Computed values

Calculations on Tc_{Si} in α-quartz SiO2 [P3_221] (charge +2, spin 1/2, about C2 symmetry, nucleus: O with 1 Si at 1.74 Å and 1 Tc at 1.74 Å, 1.74 Å from the atom with the most spin, mean of 2 alike) with r2SCAN on HSE06 geometries yield a ¹⁷O quadrupole coupling constant of -4.47 MHz and a spin-up minus spin-down electron count in the atom's Voronoi cell of 0.099 electrons.
With r2SCAN on HSE06 geometries, we obtain for V_{Hf} in baddeleyite-type HfO2 (charge -3, spin 1/2, about C1 symmetry, nucleus: O with 4 Hf at 2.17 to 2.29 Å and 1 O at 2.20 Å, 2.2 Å from the atom with the most spin) (remark: this charge is never the stable one) a ¹⁷O quadrupole coupling constant of -3.08 MHz and a spin-up minus spin-down electron count in the atom's Voronoi cell of 0.206 electrons.